Simulation summary

1. CdCu₄Sc (F4̄3m, cubic): DFT-HSE06 (remark: without LO-TO splitting) top zone-centre optical mode 287 1/cm
2. Mg2ScZrAu2Cu2 (P-4m2): DFT-HSE06 density of states within about 0.2 eV of the Fermi energy 0.514 states/eV per atom
3. NbRu2 (I4/mmm), on the lattice of MoRu2: DFT-r2SCAN resistivity–mean free path product in the basal plane 5.917 10⁻¹⁶ Ω m², product of resistivity and electron mean free path along the c direction 12.94 10⁻¹⁶ Ω m²
4. ordered Ge₀.₇₅Si₀.₂₅ (R3m, rhombohedral), -1% isotropic strain within the (0001) plane: MACE-MPA-0 (machine-learned potential) V/N 22 Å³/atom
5. Al₂GaCuCa (I4mm, tetragonal): DFT-HSE06 bulk elastic modulus 71 GPa
6. AlGa₄BN₆ (R3, rhombohedral), P = 8 GPa: PET-OMAD-S (machine-learned potential) (remark: without LO-TO splitting) top zone-centre optical mode 817 1/cm
7. Sc₃Na₂RbS₆ (Cm, monoclinic), same cell size and shape as RbNa₂Sc₃Se₆: DFT (LDA) (remark: doubtful: a control may not isolate what it is meant to, or may not be quite as described) computed E_gap 1.9 eV
8. Hf₃Ge₃N₈ (R3̄m, rhombohedral): r2SCAN+D3(BJ)-ATM V/N 12 Å³/atom